Calculated properties

We ran LDA + Kubo-Greenwood on PBEsol geometries on Al lattice sites left vacant at random in Sc2Al (P6_3/mmc, hexagonal) (concentration 18% on the aluminum sublattice, 5.9 per 100 sites overall, frozen ions, orientationally averaged) (remark: many defects may have changed form on relaxing) and found that its residual electrical resistivity is 176 μΩ-cm and its ratio of residual resistivity ρ_0 to defect content is 30 μΩ cm per % of sites. We ran DFT-r2SCAN on an O atom (bonded to 4 Zn; 3.08 Å from the defect) at an O vacancy holding two H (charge 0; as two H on metals; the missing O was bonded to 4 Zn; nearest metals Zn at 1.6 Å, Zn at 2.1 Å, Zn at 2.1 Å, Zn at 2.7 Å and Zn at 3.5 Å) in non-crystalline Ga-Zn oxide of metal composition Ga:Zn = 1:5 (remark: not checked against measurements; a learned potential made the glass; includes a lasting rearrangement of the glass; with the core hole its sign may differ) and found that its initial-state O 1s core-level shift (CLS) from the mean O binding energy in the defect-free film is 0.44 eV and its initial-state oxygen 1s core-electron binding energy minus that of the same atom without the defect is 0.06 eV. We ran r2SCAN ΔSCF on r2SCAN+rVV10 geometries on an F atom (bonded to 2 Cu of the surface; one of 2 alike) of reacted F2 (split into 2 × F (on Cu)) on adsorbate-free Cu(100) (coverage 0.99 × 10¹⁴ cm⁻²) (remark: not checked against measurements; other products may be lower) and found that its F 1s XPS BE shift (ref. F bonded to F in F2 gas, adsorbate-free surface WF added) is -9.36 eV, its initial-state contribution to the F 1s core-level shift relative to F bonded to F in gas-phase F2 (work function of the adsorbate-free surface added) is -4.52 eV and its final-state part of ΔBE(F 1s) vs. F bonded to F in F2(g) (work function Φ of the adsorbate-free surface added) is -4.84 eV. When a surface O atom (bonded to 3 La, and to Si of the adsorbate; 0.2 Å below the adsorbate-free surface's top heavy atom) beside the adsorbed product of the step O-H* + Si2Cl6 → O-Si(SiCl3)Cl2* + HCl (SiCl3 = trichlorosilyl) on hydroxylated hexagonal La2O3(0001) surface at a coverage of 10.0 OH nm⁻² (coverage 0.83 × 10¹⁴ cm⁻²) is calculated with PBEsol ΔSCF on r2SCAN+rVV10 geometries (remark: its lab check passed, but had no case like this; one of several forms of this termination; the surface is metastable, as it has a lower form; the product may have lower forms; a little less sure, as it converged slowly), the BE(O 1s) relative to E_vac of the surface prior to adsorption (single-line experimental calibration) is 534.06 eV. We ran PBEsol on r2SCAN geometries on an interstitial Mn in p-OSG (SiCOH), CH3/Si = 2/3 (cell average, taking the minimum-energy configuration from each cell) (remark: not checked against measurements; the glass is a bond-switching model) and found that its (+1/+2) defect level above the top of the valence band is 2.58 eV and its (0/+1) defect level above the top of the valence band is 2.62 eV. When gaseous SiF2Cl2 (name: dichlorodifluorosilane) is calculated with G0W0@ωB97X-D3(BJ)//ωB97X-D3(BJ) (remark: not checked against measurements), the IE of occupied level 11, numbered from the top with degenerate levels merged is 20.2 eV, the IE of occupied level 12, numbered from the top with degenerate levels merged is 26.3 eV, the IE of occupied level 13, numbered from the top with degenerate levels merged is 26.9 eV and the IE of occupied level 14, numbered from the top with degenerate levels merged is 38.5 eV. When antimony at a substitutional site next to the silicon self-interstitial in Si (M_tot = 1 μ_B at q = 0, M_tot = 0 μ_B at q = -1) is calculated with DFT-r2SCAN (remark: it has rearranged away from the named sites), the offset ΔQ of the potential energy curve minima for charge states 0 and -1 is 0.94 amu^½ Å and the peak atomic displacement for the 0/-1 charge-state pair is 0.06 angstrom. When the wet-chemical oxidation of the Si-H bond of SiF3-H by H2O2 with added NH3 in aqueous solution (3 additional explicit waters, 1 M preassociated etchant, alternative (not the lowest) path, multistep oxidation) is calculated with DLPNO-CCSD(T)/CBS//B3LYP-D4 plus ωB97M-V/SMD solvation (remark: this method missed its lab check; rough, as a constrained structure stands in for a saddle), the free energy of activation ΔG_act (25 °C, max. rise from reactants or any prior minimum) is 64.4 kJ mol⁻¹.